DFT results

monoclinic Y6SiAs2Se3 [C2/m] | r2SCAN meta-GGA | dNN(Y–Si): 2.81 Å | dNN(Y–As): 2.85 Å | dNN(Y–Se): 2.95 Å
tetragonal ZnZr2 [I4/mmm] | r2SCAN meta-GGA | dNN(Zr–Zn): 2.92 Å
monoclinic Cd2BaRb2Se4 [C2/m] | r2SCAN+rVV10 | dNN(Cd–Se): 2.58 Å | dNN(Ba–Se): 3.21 Å | dNN(Rb–Se): 3.54 Å
CsNaSiS3 [P-1] | r2SCAN+rVV10 | dNN(Si–S): 2.06 Å | dNN(Na–S): 2.80 Å | dNN(Cs–S): 3.46 Å
Fe4NiGa2 [R-3m] | r2SCAN meta-GGA | NN Fe–Fe separation: 2.40 Å | dNN(Fe–Ni): 2.48 Å | dNN(Fe–Ga): 2.49 Å
monoclinic Rh2Ni4Co3 [C2/m] | r2SCAN meta-GGA | NN Co–Co separation: 2.44 Å | dNN(Co–Ni): 2.48 Å | NN Ni–Ni separation: 2.50 Å | dNN(Co–Rh): 2.51 Å
rhombohedral Rh3InLi4O8 [R-3m] | r2SCAN meta-GGA | dNN(Rh–O): 2.07 Å | dNN(Li–O): 2.12 Å | dNN(In–O): 2.16 Å
MgScCrS4 [Imma] | r2SCAN meta-GGA | dNN(Mg–S): 2.41 Å | dNN(Cr–S): 2.44 Å | dNN(Sc–S): 2.55 Å
Zr2RuIn [P2/m] | r2SCAN meta-GGA | dNN(Zr–Ru): 2.74 Å | NN In–In separation: 3.17 Å
monoclinic Cu2Pt3Sc2 [C2/m] | r2SCAN meta-GGA | dNN(Pt–Cu): 2.55 Å | dNN(Sc–Pt): 2.68 Å
monoclinic Eu2SiO4 [P2_1/c] | r2SCAN meta-GGA | dNN(Si–O): 1.62 Å | dNN(Eu–O): 2.39 Å
cubic In3Si23 [Pm-3n] | r2SCAN meta-GGA | NN Si–Si separation: 2.32 Å | dNN(In–Si): 3.43 Å
orthorhombic Pt3NiCr [Cmcm] | r2SCAN meta-GGA | dNN(Cr–Pt): 2.63 Å | dNN(Ni–Pt): 2.63 Å
tetragonal Y5La4 [I4/mmm] | r2SCAN meta-GGA | NN La–La separation: 3.67 Å | dNN(La–Y): 3.67 Å
cubic CuPF6 [Fm-3m] | r2SCAN meta-GGA | dNN(P–F): 1.62 Å | dNN(Cu–F): 2.21 Å
tetragonal CoLaGe [P4/nmm] | r2SCAN meta-GGA | dNN(Co–Ge): 2.49 Å | dNN(La–Co): 2.99 Å